Computed values

Compound; Case; Functional; Remark; Log10 of the net rate per site in s⁻¹, ignoring competing reactions (150 °C); Log10 of the net rate per site in s⁻¹, ignoring competing reactions (250 °C); Log10 of the net rate per site in s⁻¹, ignoring competing reactions (350 °C)
amorphous SiO2 with 4.1 OH per nm²; "reaction [C4H9O3P]H* + Hf(NMe2)4 → [C4H9O3P]Hf(NMe2)3* + HNMe2 (Hf(NMe2)4 = tetrakis(dimethylamido)hafnium) at a full inhibitor layer of butylphosphonic acid (bound by BuPO3H2 + OH* → PC4H10O3* + H2O; 3.4 per nm²), less one molecule per cell,, 1.45 nm² cell, gas at 10 Pa"; transition-state theory on rev-vdW-DF2//r²SCAN+rVV10; "not checked against measurements; a chelated product may be lower; an upper limit; one patch of a glass that a learned potential made; the slab has a lower form; with estimated vibrations"; 4.1; 4.1; 4.0